Simulation summary

Compound, Symmetry, Case, Method, Remark, Result
SiGe, P2_1/m, "ε_biax = +2.4% in the (001) plane, all other strains zero", DFT (PBEsol), -, energy relative to the unstrained structure 14.77 meV atom⁻¹; average in-plane stress (tensile positive) 4.393 GPa
Al2GeSiO7, Cm, ε_biax = -0.5% in the (001) plane, DFT (PBE), -, a-axis length 6.399 Å; cell length b 7.851 Å; unit-cell parameter c 4.984 Å; ρ_calc 3.757 g cm⁻³; mean NN distance 1.714 Å; shortest bond length from Si to its first coordination sphere 1.596 Å
Ru6Ge2Si, P-6, ε_biax = +0.5% in the (0001) plane, DFT (PBEsol), -, perpendicular strain ε⊥ along the (0001) normal -0.458 %
HfTi2ZrN4, P2/m, -, PET-OMat-S (machine-learned potential), -, E_form -1.8 eV per atom
Mo2STe3, P3m1, "P3m1-ordered, unlike-pair fraction 14%", rev-vdW-DF2, -, volume 23 Å³ per atom
HgZnSeTe, P3m1, ε_biax = +3% in the (11-20) plane, PET-OMat-S (machine-learned potential), without LO-TO splitting, highest-frequency Γ mode without LO–TO splitting 174 cm^-1
Mg7S3Se2Te2, Imm2, -, SevenNet-l3i5 (machine-learned potential), -, E_form -1.2 eV per atom
TiS2, -, 2D form, HSEsol, -, theoretical minimum direct band gap 1.116 eV
K3W4O12, Im-3m, "+2% uniaxial deformation along [001], cell otherwise fixed", DFT (r2SCAN), -, electronic density of states near the Fermi level (within about 0.4 eV) 0.180 states/eV per atom
Bi2RuFeO6, R3, -, DFT (r2SCAN), -, electronic density of states near the Fermi level (within about 0.2 eV) 0.595 states/eV per atom; spin polarisation near the Fermi level 8.95 %; largest local spin magnetic moment μ_spin 3.934 Bohr magnetons
WMo2Si6, C222, -2.4% [001] uniaxial strain, DFT (PBEsol), -, volume 13 Å³ per atom
Tl2Al, I4/mmm, -, DFT-LDA, -, volume 24 Å³ per atom
Si2GeN4, P2_1/m, +1% [010] uniaxial strain, GFN1-xTB (tight binding), -, volume 12 Å³ per atom
Au2PdIn, P4/mmm, "ε_biax = -3% in the (001) plane, all other strains zero", PET-MAD-S 1.6 (machine-learned potential), -, softest optical mode frequency at q = 0 (negative if unstable) 73.34 cm^-1
BaCaZr2O6, Imm2, -, rigid-ion Morse (force field), -, volume 14 Å³ per atom
Pb2GeSi5, Cmm2, +1.6% uniaxial strain along [001], DFT (PBE), -, energy relative to the unstrained structure 1.436 meV atom⁻¹; tension-positive uniaxial stress 1.147 GPa
Cd5HgTe6, C2/m, pressurized to 1 GPa, DFT (PBE), -, distance from tellurium to the furthest atom in its first coordination sphere 3.147 Å; dilatation ΔV/V -3.966 %
full-Heusler VMn2Al, -, -, DFT (PBEsol), doubtful; without LO-TO splitting, highest-frequency Γ mode without LO–TO splitting 384 cm^-1
SnSi2C3, Cm, +1.5% biaxial strain in the (001) plane, DFT (r2SCAN), -, electron band mass 0.32 mₑ
InGaAl2Sb4, Amm2, -, HSE06@PBE, -, theoretical minimum direct band gap 0.784 eV
MoPb2, P6422, -2.25% uniaxial strain along [1-100], MACE-MPA-0 (machine-learned potential), -, volume 22 Å³ per atom
W2SiN, P4/mmm, -, TPSS, -, electronic density of states near the Fermi level (within about 0.2 eV) 0.780 states/eV per atom; average vF 4.216 10⁵ m/s
Ni2In3, P-3m1, ε_biax = -2% in the (0001) plane, DFT (PBE), -, electronic density of states near the Fermi level (within about 0.2 eV) 0.332 states/eV per atom; average in-plane stress (tensile positive) -4.112 GPa
MnNiBi2, P-3m1, -, DFT (PBEsol), -, net magnetic moment μ 1.0 μB/atom